DFT results

trigonal LaAuAs (lanthanum gold arsenide) in P3m1 / GGA-PBEsol / second-order elastic constant C13 66.62 GPa / second-order elastic constant C33 92.51 GPa / second-order elastic constant C44 52.57 GPa / Poisson's ratio ν_H in the Hill approximation 0.288 / polycrystalline longitudinal elastic wave velocity v_l 3.901 km/s / isotropic aggregate V_S 2.128 km/s
Fe5Sb4 in I4/m / GGA-PBEsol / second-order elastic constant C13 79.09 GPa / second-order elastic constant C33 96.46 GPa / second-order elastic constant C44 62.39 GPa / largest local spin magnetic moment μ_spin 2.121 μB / Poisson's ratio ν_H in the Hill approximation 0.333 / polycrystalline longitudinal elastic wave velocity v_l 4.140 km/s
tetragonal BaMnFeP₂ (barium manganese iron phosphide) in I-4m2 / GGA-PBEsol / second-order elastic constant C13 75.18 GPa / second-order elastic constant C33 99.90 GPa / second-order elastic constant C44 58.69 GPa / largest local spin magnetic moment μ_spin 0.823 μB / Poisson's ratio ν_H in the Hill approximation 0.280 / polycrystalline longitudinal elastic wave velocity v_l 5.140 km/s
trigonal TaTi₂O₆ (tantalum titanium oxide) in P-31m / GGA-PBEsol / second-order elastic constant C13 181.1 GPa / second-order elastic constant C33 329.3 GPa / second-order elastic constant C44 117.4 GPa / largest local spin magnetic moment μ_spin 0.169 μB / Poisson's ratio ν_H in the Hill approximation 0.306 / polycrystalline longitudinal elastic wave velocity v_l 7.749 km/s
trigonal Rb₂LiAlF₆ (rubidium lithium aluminum fluoride) in P-3m1 / GGA-PBEsol / second-order elastic constant C13 1.89 GPa / second-order elastic constant C33 83.60 GPa / second-order elastic constant C44 1.78 GPa / Poisson's ratio ν_H in the Hill approximation 0.339
Co5Ni in P-62m / GGA-PBEsol / second-order elastic constant C13 134.8 GPa / second-order elastic constant C33 466.3 GPa / second-order elastic constant C44 109.4 GPa / largest local spin magnetic moment μ_spin 1.629 μB / Poisson's ratio ν_H in the Hill approximation 0.288 / polycrystalline longitudinal elastic wave velocity v_l 6.541 km/s
tetragonal Fr₂SnI₄ (francium tin iodide) in I4/mmm / GGA-PBEsol / second-order elastic constant C13 5.64 GPa / second-order elastic constant C33 25.00 GPa / second-order elastic constant C44 2.08 GPa / Poisson's ratio ν_H in the Hill approximation 0.334 / polycrystalline longitudinal elastic wave velocity v_l 1.996 km/s / isotropic aggregate V_S 0.997 km/s
rhombohedral InTeS₂ in R-3m / GGA-PBEsol / second-order elastic constant C13 40.41 GPa / second-order elastic constant C33 214.2 GPa / second-order elastic constant C44 5.44 GPa / Poisson's ratio ν_H in the Hill approximation 0.413 / polycrystalline longitudinal elastic wave velocity v_l 3.889 km/s / isotropic aggregate V_S 1.496 km/s
Ta2AlC in R3m / GGA-PBEsol / second-order elastic constant C13 130.4 GPa / second-order elastic constant C33 347.0 GPa / second-order elastic constant C44 154.2 GPa / Poisson's ratio ν_H in the Hill approximation 0.238 / polycrystalline longitudinal elastic wave velocity v_l 5.684 km/s / isotropic aggregate V_S 3.335 km/s [experiment: Ta2AlC (211 MAX phase, P63/mmc): Poisson's ratio = 0.2, longitudinal speed of sound = 5350 m/s, transverse speed of sound = 3250 m/s, or 3.25 km/s]
rhombohedral ScBi₃S₆ (scandium bismuth sulfide) in R-3 / GGA-PBEsol / second-order elastic constant C13 55.84 GPa / second-order elastic constant C33 72.75 GPa / second-order elastic constant C44 17.92 GPa / Poisson's ratio ν_H in the Hill approximation 0.383
trigonal Tl₂CrF₆ (thallium chromium fluoride) in P-3m1 / GGA-PBEsol / second-order elastic constant C13 19.19 GPa / second-order elastic constant C33 34.26 GPa / second-order elastic constant C44 6.82 GPa / largest local spin magnetic moment μ_spin 1.733 μB / Poisson's ratio ν_H in the Hill approximation 0.368 / polycrystalline longitudinal elastic wave velocity v_l 2.418 km/s
La2RhCo3As4 in P-4m2 / r²SCAN / second-order elastic constant C13 96.40 GPa / second-order elastic constant C33 218.3 GPa / second-order elastic constant C44 80.10 GPa / largest local spin magnetic moment μ_spin 1.370 μB / Poisson's ratio ν_H in the Hill approximation 0.283
trigonal ordered LiBa₀.₅Sr₀.₅Sb in P-3m1 / GGA-PBEsol / second-order elastic constant C13 22.03 GPa / second-order elastic constant C33 43.14 GPa / second-order elastic constant C44 29.96 GPa / Poisson's ratio ν_H in the Hill approximation 0.192 / polycrystalline longitudinal elastic wave velocity v_l 3.865 km/s / isotropic aggregate V_S 2.386 km/s
rhombohedral intermetallic Ti₂Co₃Pt₃ in R-3m / r²SCAN (remark: doubtful) / second-order elastic constant C13 100.7 GPa / second-order elastic constant C33 407.4 GPa / second-order elastic constant C44 101.4 GPa / largest local spin magnetic moment μ_spin 1.465 μB / Poisson's ratio ν_H in the Hill approximation 0.268 / polycrystalline longitudinal elastic wave velocity v_l 5.332 km/s
rhombohedral GeHfO₃ in R3m / GGA-PBEsol / second-order elastic constant C13 83.00 GPa / second-order elastic constant C33 124.8 GPa / second-order elastic constant C44 40.92 GPa / Poisson's ratio ν_H in the Hill approximation 0.335 / polycrystalline longitudinal elastic wave velocity v_l 5.119 km/s / isotropic aggregate V_S 2.548 km/s
rhombohedral intermetallic CoPt₂Cu₂ in R-3m / GGA-PBEsol / second-order elastic constant C13 139.2 GPa / second-order elastic constant C33 357.8 GPa / second-order elastic constant C44 75.84 GPa / largest local spin magnetic moment μ_spin 1.879 μB / Poisson's ratio ν_H in the Hill approximation 0.313 / polycrystalline longitudinal elastic wave velocity v_l 4.862 km/s
CaCuAs in P-6m2 / GGA-PBEsol / second-order elastic constant C13 25.93 GPa / second-order elastic constant C33 105.3 GPa / second-order elastic constant C44 31.49 GPa / Poisson's ratio ν_H in the Hill approximation 0.250 / polycrystalline longitudinal elastic wave velocity v_l 5.059 km/s / isotropic aggregate V_S 2.920 km/s
rhombohedral YZnPS in R-3m / rev-vdW-DF2 / second-order elastic constant C13 29.01 GPa / second-order elastic constant C33 43.73 GPa / second-order elastic constant C44 18.16 GPa / Poisson's ratio ν_H in the Hill approximation 0.274
rhombohedral K₂HF in R-3m / GGA-PBEsol / second-order elastic constant C13 14.25 GPa / second-order elastic constant C33 38.32 GPa / second-order elastic constant C44 16.20 GPa / Poisson's ratio ν_H in the Hill approximation 0.236 / polycrystalline longitudinal elastic wave velocity v_l 4.516 km/s / isotropic aggregate V_S 2.655 km/s
tetragonal ordered Cd₀.₆Zn₀.₄Se₀.₂Te₀.₈ in I-4m2 / GGA-PBEsol / second-order elastic constant C13 39.41 GPa / second-order elastic constant C33 60.54 GPa / second-order elastic constant C44 22.66 GPa / Poisson's ratio ν_H in the Hill approximation 0.336 / polycrystalline longitudinal elastic wave velocity v_l 3.461 km/s / isotropic aggregate V_S 1.721 km/s
BaVNiAs2 in I-4m2 / r²SCAN / second-order elastic constant C13 49.05 GPa / second-order elastic constant C33 92.05 GPa / second-order elastic constant C44 33.91 GPa / largest local spin magnetic moment μ_spin 1.564 μB / Poisson's ratio ν_H in the Hill approximation 0.277 / polycrystalline longitudinal elastic wave velocity v_l 4.303 km/s
monoclinic intermetallic TiRh₂Fe in C2/m / r²SCAN (remark: doubtful: it relaxed to a cell whose proportions differ from the given one's by over 8%) / second-order elastic constant C13 177.4 GPa / second-order elastic constant C33 295.2 GPa / second-order elastic constant C44 80.72 GPa / largest local spin magnetic moment μ_spin 3.338 μB / Poisson's ratio ν_H in the Hill approximation 0.341 / polycrystalline longitudinal elastic wave velocity v_l 5.810 km/s
tetragonal TaMn₂Ge (tantalum manganese germanide) in P4/mmm / r²SCAN / second-order elastic constant C13 162.3 GPa / second-order elastic constant C33 119.8 GPa / second-order elastic constant C44 144.4 GPa / largest local spin magnetic moment μ_spin 0.664 μB / Poisson's ratio ν_H in the Hill approximation 0.285
trigonal intermetallic Mn₂PtNi₉ in P-3m1 / GGA-PBEsol / second-order elastic constant C13 112.2 GPa / second-order elastic constant C33 393.0 GPa / second-order elastic constant C44 82.60 GPa / largest local spin magnetic moment μ_spin 3.205 μB / Poisson's ratio ν_H in the Hill approximation 0.295 / polycrystalline longitudinal elastic wave velocity v_l 5.740 km/s